r²SCAN+rVV10 run on clean RuAl(110) surface, Ni atom (bonded to 4 C, and to 2 Al and 2 Ru of the surface) of intact adsorbed NiCp2, coverage 1.00 per nm² (remark: partly dissociated, with a bond stretched by over 18%) finished: height above the adsorbate-free surface's top heavy atom = 1.7 Å
HSE06 hybrid DFT run on A-type lanthana, carbon on the oxygen site, net spin 1 μB at charge -1 and 0 μB at charge -2 (remark: such energies were too low in their lab check) finished: vertical emission energy if radiative (electron capture at charge -1) = 0.89 eV, vertical photoionization energy (electron release from charge -2) = 2.35 eV
transition-state theory on ωB97M(2)//ωB97M-V run on gas-phase reaction RhCl(PF3)2 + H2 → RhH(PF3)2 + HCl (remark: not checked against measurements; the saddle lies below the separated products; oxidative addition wasn't searched) finished: log10 of the rate per molecule in s⁻¹ under 100 Pa of the co-reactant (200 °C) = -1.4, log10 of the rate per molecule in s⁻¹ under 100 Pa of the co-reactant (300 °C) = 0.4, log10 of the rate per molecule in s⁻¹ under 100 Pa of the co-reactant (400 °C) = 1.6
DFT (PBEsol) run on platinum (Fm-3m), [11-2]-oriented open step edge on the (111) face, unreconstructed, one layer high, from the vicinal (465) surface with terraces 13.8 Å wide, for the Pt atom with 6 neighbours within 3.32 Å finished: outward displacement from the bulk site (normal to the vicinal surface) = -0.21 Å, mean change in its bond lengths from the bulk = -3.7 %, centre of its occupied d states (relative to the Fermi level) = -2.53 eV
r²SCAN ΔSCF on HSE06 geometries run on amorphous Al2O3 layer on beta-Ga2O3(-201), Al atom (bonded to 4 O at 1.75 to 1.83 Å; 2.4 Å from the defect's centre; 2.3 Å into the amorphous Al2O3 from the interface) at an O vacancy with added 2 H (charge +2; 0.6 Å into the amorphous Al2O3 from the interface) in a stack (remark: atoms' shifts narrowly missed their lab check; one small model of the interface; the glass has partly ordered; atoms move off their sites; the frozen core made Al's shifts 12% off in test molecules) finished: core-level Al 2p binding-energy shift (relative to the same atom without the defect) = 1.32 eV
r2SCAN meta-GGA run on θ-Al2O3 (C2/m), interstitial H, charge +1, Cs symmetry, local vibrational mode: the highest of 2, mainly a stretch of O-H finished: harmonic wavenumber = 3592 cm-1, harmonic wavenumber (D in place of the defect's H) = 2611 cm-1, harmonic wavenumber (¹⁸O in place of ¹⁶O at an O 0.97 Å from the defect's H) = 3581 cm-1
HSE06 ΔSCF on r²SCAN+rVV10 geometries run on clean, dimerized Si0.5Ge0.5(100) with p(2x2) dimer buckling, O atom (bonded to C) of intact adsorbed CO2, coverage 0.82 per nm² (remark: not checked against measurements; one random arrangement of the alloy; less sure, as electrons probably drifted into a level that the hole pulls down) finished: core-level O 1s binding-energy shift (relative to O bonded to C in gaseous CO2) = -5.46 eV
r²SCAN+rVV10 run on polar orthorhombic Hf0.5Zr0.5O2 doped with 3.12% Sr (cation-site basis) with both compensating (1.56%) and uncompensated (1.56%) vacancies on the O sites, stress-free, one quasi-random Zr16Hf15SrO62 cell finished: mean Bader charge of Sr = 1.59 e, mean Bader charge of Hf = 2.73 e, mean Bader charge of Zr = 2.61 e, mean Bader charge of O = -1.36 e
r²SCAN + T-matrix and Boltzmann transport run on bixbyite In2O3 (Ia-3), La on In's site, C2-symmetric In site, charge +2, no free-carrier scattering, 1e20 defects/cm³ (remark: this method missed its lab check on dopants that give free carriers; the defect's scattering is probably a little low; rough, as an atom is too loosely held to be harmonic) finished: lattice thermal conductivity at 300 K (free paths limited by boundaries to 20 nm) = 2.97 W/(m K), lattice thermal conductivity at 300 K (free paths limited by boundaries to 100 nm) = 4.03 W/(m K), lattice thermal conductivity at 300 K (free paths limited by boundaries to 1000 nm) = 5.60 W/(m K)
G0W0@ωB97X-D3(BJ)//ωB97X-D3(BJ) run on gaseous W(vinyl)F5, name: pentafluoro(vinyl)tungsten (remark: not checked against measurements) finished: binding energy of occupied level 7 (counted from the highest, with levels of like energy grouped) = 15.8 eV, binding energy of occupied level 8 (counted from the highest, with levels of like energy grouped) = 16.3 eV, binding energy of occupied level 9 (counted from the highest, with levels of like energy grouped) = 16.5 eV, binding energy of occupied level 10 (counted from the highest, with levels of like energy grouped) = 17.3 eV, binding energy of occupied level 11 (counted from the highest, with levels of like energy grouped) = 17.6 eV, binding energy of occupied level 12 (counted from the highest, with levels of like energy grouped) = 18.2 eV
rev-vdW-DF2 run on acetylacetonate complex Ir(acac)(CO)2* splitting into Ir(acac)(CO)* and CO* on Ir(111) precovered to 7.4 O per nm², 1.61 nm² cell, acac: acetylacetonate (remark: this method missed its lab check on clean surfaces' barriers) finished: activation barrier from the adsorbed reactant = 0.56 eV
r²SCAN+rVV10 run on (10-10) LaCl3, reaction La* + 3 Cl* + 3 HCOOH(g) → La vacancy + La(HCOO)3(g) + 3 HCl(g) at a top La atom (originally bonded to 8 Cl), 1.96 nm² cell (remark: this method missed its lab check on which materials etch) finished: overall reaction energy per atom removed = 4.57 eV